Calculated properties

Q: What does LC-ωPBE give for a Si dangling bond (backed by two Si and one Ge, a centre of the Pb family) near the interface of SiO₂ on Si₀.₇₅Ge₀.₂₅(001) strained to the silicon lattice (0.9 Å into the Si0.75Ge0.25 from interface 1, total charge 0, reaction: Si• + H2S → Si-SH + H) (remark: one path at one site in one model; the bonds that change differ from those named; the released atom ends up bonded, not free; an end point may not be fully relaxed; not checked against measurements)?
A: The Ea,fwd is 0.72 eV, the reverse reaction barrier is 1.17 eV and the energy of reaction (final minus initial state) is -0.45 eV.

Task: estimate the rev-vdW-DF2 result for Mg substituting for Cu at the coincidence interface of Al-terminated θ-CuAl₂(001) with two sheets of graphene (one solute atom per 1.08 nm², matched at 3:20 surface cells, rotated by 15°, graphene strained by 3.5% and -0.4%) (remark: the same calculation in r2SCAN missed its lab check; an idealized interface, with no sites tried inside the graphene; a lower, rearranged form isn't counted; may depend strongly on the coverage; a lower, rearranged form on a fracture surface isn't counted).
Answer: Rice-Wang strengthening potency per solute atom for solute remaining on graphene after fracture (negative for an embrittler) 1.16 eV

Task: estimate the rev-vdW-DF2 result for the band of the skeletal bend at CH bonded to two C and Hf (the lower in wavenumber of 2 such; 4 modes per cell) at the reacting site after the step O-H* + HfCp2Me2 → O-Hf(C5H5)2Me* + CH4 on α-cristobalite SiO₂(101) surface with 4.9 single silanol groups per nm² (1.6 nm² cell) (remark: such values missed their lab check in r2SCAN+rVV10; the product may have lower forms).
Answer: intensity-weighted average harmonic wavenumber 604 cm-1

Q: What does PBEsol ΔSCF on HSE06 geometries give for a Hf atom (bonded to 6 O at 2.05 to 2.27 Å and 1 F at 2.12 Å; bonded to the added F; 1.5 Å into the amorphous HfO2 from the interface) at an O vacancy with added F (charge +1; 0.1 Å into the amorphous Al2O3 from the interface) in a stack of amorphous HfO₂/amorphous Al₂O₃ heterostructure (remark: atoms' shifts narrowly missed their lab check; one small model of the interface; includes a wider rearrangement of the stack; atoms move off their sites; the frozen core made Hf's shifts 21% too large in test molecules)?
A: The Hf 4f chemical shift from the average binding energy in the bulk-like region of the amorphous HfO₂ in the absence of the defect is 0.49 eV, the initial-state component of the Hf 4f binding-energy shift, referenced to the average peak position inside the pristine a-HfO₂ is 0.39 eV and the Hf 4f CLS, screening part (ref. mean line inside defect-free a-HfO₂) is 0.10 eV.

Task: estimate the r2SCAN+rVV10 on rev-vdW-DF2 geometries result for an ordered monolayer of the phosphonic acid C10H6F17O3P (R-PO(OH)2 → RPO3H* + ½ H2, R = 1H,1H,2H,2H-perfluorodecyl) on adsorbate-free Ru(0001) surface (3.17 molecules per nm², 2 per cell) (remark: not checked against measurements).
Answer: average reaction energy per adsorbate (uncoated surface and gas as reference, negative = favourable) -3.07 eV and work function of the surface without the monolayer 5.17 eV

Q: What does rev-vdW-DF2 give for the band of the rock of CH3 bonded to N (mixed with the antisymmetric N-C stretch of CH3 bonded to N; the 3rd highest in wavenumber of 3 such; one mode per cell) at the reacting site after the step SiMe3(NMe2) → SiMe3* + NMe2* on bare β-Si3N4(0001) (1.5 nm² cell) (remark: not checked against measurements; the product may have lower forms)?
A: The IR intensity per cell from the dynamic dipole normal to the surface is 0.1 km/mol.

Task: estimate the HSE06 result for Sc on Al's site next to Zr on Al's site in wurtzite AlN (space group P63mc) (charge -1, spin 1, about Cs symmetry, nucleus: Al with 4 N at 1.87 to 1.88 Å, 2.89 Å from the atom with the most spin, mean of 2 alike) (remark: the isotropic part lacks core polarization).
Answer: isotropic hyperfine parameter a for ²⁷Al 3.40 MHz and ²⁷Al anisotropic hyperfine constant b (A∥ = a + 2b) 0.79 MHz

Task: estimate the ωB97X-D3(BJ) result for gaseous CoCp(NCMe) (name: (acetonitrile)(cyclopentadienyl)cobalt) (remark: a ground state's spin is unsure).
Answer: vibrational zero-point energy 3.606 eV